Computed values

## Sc4O5 [#87], neutral interstitial hydrogen atom, supercell of 36 atoms
DFT-HSE06 results
density of states within about 0.4 eV of the Fermi level: 0.233 states/eV per atom

## BiCo2F9 [#150]
r2SCAN+rVV10 results
remark: not the ground state
largest spin moment on one atom: 3.194 μB

## Pd3PtGe2 [#15], germanium-site bismuth, substitution level 1/8
OFR2 results
density of states within about 0.4 eV of the Fermi level: 0.292 states/eV per atom

## Sr8Si3GeO16 [#1]
DFT-r2SCAN results
mean electron effective mass: 0.46 electron masses

## TiGeO4(110) surface [#12], 7.0 Å thick film
HISS results
ionization potential: 9.56 eV

## InGa3Al3P7 [#160], neutral aluminum vacancy defect (site 2 of 3), supercell of 42 atoms
DFT-HSE06 results
calculated widest gap near the Fermi level: 0.966 eV
calculated gap between filled and empty levels: 0.074 eV
net spin moment of the cell: 3 μB
largest spin moment on one atom: 0.427 μB

## NaMn3O6 [C2/m], (010) surface, 8.4 Å film
r2SCAN+rVV10 results
electron affinity: 4.17 eV

## K2IrCl2Br4(110) surface [#12], 11.5 Å thick film
DFT-r2SCAN results
surface energy: 0.09 J/m²

## YbZn11 [I41/amd]
DFT-HSE06 results
formation energy: -0.17 eV per atom

## Sr2MoAlO6 [#225], molybdenum-site tantalum, substitution level 1/4
DFT-PBEsol results
density of states within about 0.4 eV of the Fermi level: 0.313 states/eV per atom
spin polarisation near the Fermi level: 51.60 %
net spin moment of the cell: 2.763 μB
largest spin moment on one atom: 0.525 μB

## TlGaF6 [#148], gallium-site silicon, substitution level 1/4
DFT (LDA) results
remark: doubtful: it includes the strain energy of another functional's geometry
substitution energy: -2.72 eV

## Ti2PtAl3 [#194]
BEEF-vdW results
remark: doubtful
formation energy: -0.65 eV per atom

## FeNiTe [#164], atomically thin sheet, 2-layer
PBEsol+DMFT results
largest lasting moment of a d shell in the paramagnet: 2.374 μB
largest instantaneous moment of a d shell: 2.641 μB

## ordered GaAs0.5Sb0.5 [#31]
DFT-HSE06 results
calculated band gap: 0.61 eV
experiment: GaAs0.5Sb0.5 (alloy, F-43m): band gap 0.81 eV

## Zr2PtGa3 [P63/mmc], neutral Zr vacancy, 36-atom cell
r2SCAN+SOC results
density of states within about 0.4 eV of the Fermi level: 0.655 states/eV per atom

## mercuric oxide (HgO) [#154], mercury-site cobalt, substitution level 1/12
MS-B86bl results
net spin moment of the cell: 3 μB
largest spin moment on one atom: 2.573 μB